With ωB97X-D3(BJ), we obtain for gaseous SiCpCl2⁺ (singlet, cation of: dichloro(cyclopentadienyl)silicon) a net atomic charge of silicon in the Hirshfeld scheme of 0.48 e, a Cp ligand charge (Hirshfeld) of 0.46 e and a Hirshfeld charge on each Cl atom of 0.03 e. With ωB97X-D3(BJ), we obtain for gaseous SiH⁺ (singlet, cation of: silylidyne radical) a net atomic charge of silicon in the Hirshfeld scheme of 1.01 e and a net atomic charge of hydrogen in the Hirshfeld scheme of -0.01 e. With ωB97X-D3(BJ), we obtain for gaseous Si(iPr)F3⁺ (doublet, cation of: trifluoro(isopropyl)silane) a net atomic charge of silicon in the Hirshfeld scheme of 0.74 e, an iPr group charge (Hirshfeld) of 0.61 e, a Hirshfeld charge on each F atom of -0.12 e, a Hirshfeld atomic spin population of silicon of 0.19, a Hirshfeld spin population on the isopropyl ligand of 0.72 and a Hirshfeld ρs per F atom of 0.03. With ωB97X-D3(BJ), we obtain for gaseous SiH(NMe2) (name: (dimethylamido)hydridosilicon) a net atomic charge of silicon in the Hirshfeld scheme of 0.16 e, a Hirshfeld charge of the monatomic H ligand on the Si center of -0.11 e and a q_Hirshfeld(NMe2) of -0.05 e. Calculations on gaseous Si(tBu)F2⁺ (singlet, cation of: (tert-butyl)difluorosilicon) with ωB97X-D3(BJ) yield a net atomic charge of silicon in the Hirshfeld scheme of 0.86 e, a net Hirshfeld charge on the tert-butyl fragment of 0.35 e and a Hirshfeld charge on each F atom of -0.10 e. With ωB97X-D3(BJ), we obtain for gaseous Si(OMe)3(OCH2CF3) (name: trimethoxy(2,2,2-trifluoroethoxy)silane) a net atomic charge of silicon in the Hirshfeld scheme of 0.55 e, a net Hirshfeld charge per methoxo group of -0.13 e and a Hirshfeld charge on the 2,2,2-trifluoroethoxo ligand of -0.16 e. Calculations on gaseous SiMeI⁺ (doublet, cation of: iodo(methyl)silicon) with ωB97X-D3(BJ) yield a net atomic charge of silicon in the Hirshfeld scheme of 0.58 e, a q_Hirshfeld(CH₃) of 0.15 e, a net atomic charge of iodine in the Hirshfeld scheme of 0.28 e, a Hirshfeld atomic spin population of silicon of 0.64, a Hirshfeld spin on the Me ligand of 0.16 and a Hirshfeld atomic spin population of iodine of 0.20. With ωB97X-D3(BJ), we obtain for gaseous SiH2(NMe3) (name: dihydrido(trimethylamine)silicon) a net atomic charge of silicon in the Hirshfeld scheme of -0.09 e, a q_Hirshfeld of each terminal H on the central Si of -0.13 e and a Hirshfeld charge on the trimethylamine ligand of 0.35 e. Calculations on gaseous SiBr2I⁻ (singlet, anion of: dibromoiodosilyl radical) with ωB97X-D3(BJ) yield a net atomic charge of silicon in the Hirshfeld scheme of -0.05 e, a Hirshfeld charge on each Br atom of -0.31 e and a net atomic charge of iodine in the Hirshfeld scheme of -0.34 e. Calculations on gaseous SiHMe(OEt) (name: ethoxohydrido(methyl)silicon) with ωB97X-D3(BJ) yield a net atomic charge of silicon in the Hirshfeld scheme of 0.29 e, a Hirshfeld charge of the monatomic H ligand on the Si center of -0.09 e, a q_Hirshfeld(CH₃) of -0.06 e, a Hirshfeld charge on the ethoxy ligand of -0.14 e, a Hirshfeld atomic spin population of silicon of 0.74 and a net Hirshfeld spin population at the lone H ligand of the central Si of 0.07. With ωB97X-D3(BJ), we obtain for gaseous SiF2(OiPr)⁻ (singlet, anion of: difluoro(isopropoxo)silicon) a net atomic charge of silicon in the Hirshfeld scheme of -0.03 e, a Hirshfeld charge on each F atom of -0.30 e and a Hirshfeld charge q(OiPr) of -0.37 e. Calculations on gaseous SiCl2⁺ (doublet, cation of: silicon dichloride) with ωB97X-D3(BJ) yield a net atomic charge of silicon in the Hirshfeld scheme of 0.70 e, a Hirshfeld charge on each Cl atom of 0.15 e, a Hirshfeld atomic spin population of silicon of 0.69 and a Hirshfeld ρs per Cl atom of 0.16. With ωB97X-D3(BJ), we obtain for gaseous Si(nBu)F2⁺ (singlet, cation of: butyldifluorosilicon) a net atomic charge of silicon in the Hirshfeld scheme of 0.74 e, a Hirshfeld charge on the butyl ligand of 0.50 e and a Hirshfeld charge on each F atom of -0.12 e. Calculations on gaseous SiHFI2 (name: fluorodiiodosilane) with ωB97X-D3(BJ) yield a net atomic charge of silicon in the Hirshfeld scheme of 0.32 e, a net atomic charge of hydrogen in the Hirshfeld scheme of -0.05 e, a net atomic charge of fluorine in the Hirshfeld scheme of -0.19 e and a Hirshfeld charge on each I atom of -0.04 e. With ωB97X-D3(BJ), we obtain for gaseous Si(OH)(OtBu)2 (name: bis(tert-butoxo)(hydroxo)silicon) a net atomic charge of silicon in the Hirshfeld scheme of 0.38 e, a Hirshfeld charge on the hydroxyl group of -0.14 e, a Hirshfeld charge on each tert-butoxo ligand of -0.12 e, a Hirshfeld atomic spin population of silicon of 0.68, an integrated spin density on the OH ligand (Hirshfeld partitioning) of 0.10 and a Hirshfeld spin population on each tert-butoxo ligand of 0.11. With ωB97X-D3(BJ), we obtain for gaseous SiH2(thf)⁺ (doublet, cation of: dihydrido(tetrahydrofuran)silicon) a net atomic charge of silicon in the Hirshfeld scheme of 0.45 e, a q_Hirshfeld of each terminal H on the central Si of -0.03 e, a Hirshfeld charge on the tetrahydrofuran ligand of 0.60 e, a Hirshfeld atomic spin population of silicon of 0.79, a Hirshfeld spin population on each terminal H atom bonded to the central Si of 0.06 and a Hirshfeld spin population on the tetrahydrofuran ligand of 0.08.